{"formula": "free pair of neutral molybdenum and mercury atoms", "case": "lowest-energy state found, separate α and β spatial orbitals", "xc": "scalar-relativistic r²SCAN", "expectation value of S² (0.4 Å apart)": 6.02, "expectation value of S² (0.45 Å apart)": 6.00, "expectation value of S² (0.5 Å apart)": 2.06, "expectation value of S² (0.6 Å apart)": 2.02, "expectation value of S² (0.7 Å apart)": 2.02, "expectation value of S² (0.8 Å apart)": 2.04}
{"formula": "free pair of neutral fluorine and chlorine atoms", "case": "lowest-energy state found, separate α and β spatial orbitals", "xc": "scalar-relativistic r²SCAN", "expectation value of S² (0.1 Å apart)": 2.00, "expectation value of S² (0.125 Å apart)": 2.00, "expectation value of S² (0.15 Å apart)": 2.00, "expectation value of S² (0.2 Å apart)": 2.00, "expectation value of S² (0.25 Å apart)": 2.00, "expectation value of S² (0.3 Å apart)": 2.00}
{"formula": "an isolated pair of neutral Sr and Sn atoms", "case": "lowest electronic state found, spin-unrestricted", "xc": "scalar-relativistic r²SCAN", "expectation value of S² (1.3 Å apart)": 0.00, "expectation value of S² (1.4 Å apart)": 0.00, "expectation value of S² (1.5 Å apart)": 0.00, "expectation value of S² (1.6 Å apart)": 0.00, "expectation value of S² (1.8 Å apart)": 0.00, "expectation value of S² (2 Å apart)": 0.00}
{"formula": "free pair of neutral chromium and copper atoms", "case": "lowest-energy state found, separate α and β spatial orbitals", "xc": "scalar-relativistic r²SCAN", "expectation value of S² (0.25 Å apart)": 3.76, "expectation value of S² (0.3 Å apart)": 3.78, "expectation value of S² (0.35 Å apart)": 3.76, "expectation value of S² (0.4 Å apart)": 3.76, "expectation value of S² (0.45 Å apart)": 0.75, "expectation value of S² (0.5 Å apart)": 3.77}